DFT results

| Compound | Space group | Functional | Result |
|---|---|---|---|
| tetragonal BaAgZnSb2 | #119 | r2SCAN+rVV10 | unscreened free-carrier plasma energy ħω_p 3.73 eV; lowest of the three principal unscreened plasma energies 3.11 eV; lowest plasmon frequency 11.27 eV; total solar absorptance of an opaque surface 55 %; daylight transmission at 10 nm thickness 36 %; width of the hyperbolic region 0.00 eV |
| hexagonal NiCN2 | #194 | DFT (r2SCAN) | max. atomic-sphere spin moment m_s 1.48 μB; avg. spin splitting (VBM − 1 eV to VBM) 0.049 eV; average spin splitting in the lowest 1 eV of unoccupied states 0.027 eV; total energy of the lowest non-AM ordering minus that of the lowest AM ordering 20 meV per magnetic atom |
| tetragonal BaCoRuP2 | #119 | DFT (r2SCAN) | barium 5d density of states at the Fermi energy per eV per barium atom 0.33; cobalt 3d density of states at the Fermi energy per eV per cobalt atom 0.38; ruthenium 4d density of states at the Fermi energy per eV per ruthenium atom 0.31; phosphorus 3p density of states at the Fermi energy per eV per phosphorus atom 0.19 |
| tetragonal Sr3AlSbO7 | #107 | DFT (r2SCAN) | electron density-of-states effective mass 0.60 m_e; N_c at 300 K 1.2e+19 cm^-3; energy difference between the first and second conduction bands 2.43 eV; valence-band hole effective mass 1.4 m_e; density-of-states mass m_d* for holes 2.4 m_e; effective density of states in the valence band at 300 K 9.3e+19 cm^-3 |